Computed values

At the DFT (PBE) level, CdP2 (cadmium phosphide) in I4122 shows an effective mass of electrons of 0.30 m_0.